crystal; space group; functional; remark; result
tetragonal Sr₂Al₂O₅; P4/mmm, #123; HSE06; doubtful: it includes the strain energy of another functional's geometry; formation energy -3.0 eV/atom
trigonal CuScSe₂; P3m1, #156; PBEsol; -; "elastic constant C13 53.73 GPa; elastic constant C33 127.5 GPa; elastic constant C44 25.41 GPa; Poisson's ratio (Hill average) 0.328; longitudinal speed of sound in a polycrystal 4.724 km/s; transverse speed of sound in a polycrystal 2.391 km/s"
monoclinic Co₂Ni₃PtSi₆; Pm, #6; PBEsol; -; volume 12 Å³/atom
tetragonal MnFe₂PdCo₂; P4mm, #99; PBEsol; doubtful: it relaxed to a cell whose proportions differ from the given one's by over 8%; "transverse speed of sound in a polycrystal 3.063 km/s; elastic Debye temperature 445.8 K"